Calculated properties

HSE06 + SOC gives tetragonal Al2BiSe4 (P4/nnc, no. 126) an intrinsic electron or hole concentration at 900 K of 1.8e+15 cm^-3.
r2SCAN + SOC predicts that tetragonal Al3As2CuSe2 (P-4m2, no. 115) (remark: The undoped crystal's own electrons and holes change the coefficient by 10 μV/K or more up to 10¹⁸ per cm³ at 900 K, and the second set's often at heavier doping and lower temperature too. Those values hang on the gap, and on giving electrons and holes the same relaxation time. r2SCAN usually makes a gap too narrow. HSE06 gives these bands a gap of 1.97 eV) has an intrinsic electron or hole concentration at 600 K of 2.5e+14 cm^-3.
r2SCAN + SOC gives shcherbinaite (O5V2) an intrinsic electron or hole concentration at 900 K of 2.3e+15 cm^-3.
r2SCAN + SOC predicts that Ag4CdGe2S7 (Cc) (remark: The undoped crystal's own electrons and holes change the coefficient by 10 μV/K or more up to 10¹⁸ per cm³ at 900 K, and the second set's often at heavier doping and lower temperature too. Those values hang on the gap, and on giving electrons and holes the same relaxation time. r2SCAN usually makes a gap too narrow. HSE06 gives these bands a gap of 1.85 eV) has an intrinsic electron or hole concentration at 600 K of 8.1e+14 cm^-3.
r2SCAN + SOC gives monoclinic Lu2MoO6 (C2/c, no. 15) an intrinsic electron or hole concentration at 900 K of 5.1e+15 cm^-3.
HSE06 + SOC predicts that Zn4TeSe3 (R3m) has an intrinsic electron or hole concentration at 600 K of 7.1e+13 cm^-3.
r2SCAN + SOC gives orthorhombic O3Pb2 (Cmcm, no. 63) (remark: The undoped crystal's own electrons and holes change the coefficient by 10 μV/K or more up to 10¹⁸ per cm³ at 900 K, and the second set's often at heavier doping and lower temperature too. Those values hang on the gap, and on giving electrons and holes the same relaxation time. r2SCAN usually makes a gap too narrow. HSE06 gives these bands a gap of 1.86 eV) an intrinsic electron or hole concentration at 600 K of 6.5e+14 cm^-3.
HSE06 + SOC predicts that Ge4SiS6 (Cc) has an intrinsic electron or hole concentration at 900 K of 4.6e+14 cm^-3.